Calculated properties

Ir<sub>10</sub>B (#156)
functional: r²SCAN
shear modulus μ: 200 GPa
modulus of elasticity in tension: 508 GPa

KSr2I4Br (I4/mcm)
functional: an optimally tuned hybrid with spin-orbit coupling
calculated energy band gap: 5.7 eV

K2CN2 (C2/m)
functional: HSE
calculated smallest direct band-gap energy E<sub>g</sub>,dir: 4.74 eV

YOF (#166), spin-paired calculation
functional: HSE06+D3
average volume per atom: 13 Å^3/atom

CsRuCl<sub>3</sub> (#221)
functional: r2SCAN+rVV10
average volume per atom: 24 Å^3/atom

MgNi<sub>4</sub>In (#216)
functional: GGA-PBE
ΔH<sub>f</sub>: -0.2 eV/atom

RbAgTe (#194)
functional: r²SCAN
ΔH<sub>f</sub>: -0.8 eV/atom

Zr<sub>2</sub>FeCoSb<sub>2</sub> (#115)
functional: r²SCAN
average volume per atom: 19 Å^3/atom